r²SCAN+rVV10 gives substrate-free 1L h-BN with one adsorbed Ge atom a charge state with the lowest formation energy at midgap E_F of 0.00 e. dielectric-dependent range-separated hybrid r²SCAN predicts that Lu on W's site in free-standing monolayer 2H-WS2 (remark: a further charge may be stable) has a charge state with the lowest formation energy at midgap E_F of -1 e, a maximum stable charge state of 1 e and a most negative stable charge state of -2 e. dielectric-dependent range-separated hybrid r²SCAN predicts that an intralayer Fe interstitial in free-standing monolayer InSe (remark: its charges may be different centres; a charge is only barely stable) has a charge state with the lowest formation energy at midgap E_F of 1 e, a maximum stable charge state of 2 e and a most negative stable charge state of -1 e. rev-vdW-DF2 gives Cr-for-W substitution in a suspended 2H Janus WSSe monolayer a charge state with the lowest formation energy at midgap E_F of 0.00 e.